Computed values

Within transition-state theory on optB88-vdW//r2SCAN+rVV10 (no better than guessing on published processes), the initial uptake of bis(cyclopentadienyl)ruthenium with no inhibitor on bare Ru(0001) versus β-Si3N4(0001) with 6.0 Si-H and 6.0 NH per nm² (p_precursor = 10 Pa) (remark: r2SCAN+rVV10 missed its lab check on sticking probabilities; first steps on ideal surfaces, not a film's selectivity; this approach missed its lab check on selectivity; uptake on H-terminated Si3N4 may be too low; uptake on Ru(0001) may be too high) is found to have a log10 of the uptake rate on Ru(0001) over that on H-terminated Si3N4 (150 °C) of 25.5, a log10 of the uptake rate on Ru(0001) over that on H-terminated Si3N4 (250 °C) of 21.4 and a log10 of the uptake rate on Ru(0001) over that on H-terminated Si3N4 (350 °C) of 18.6.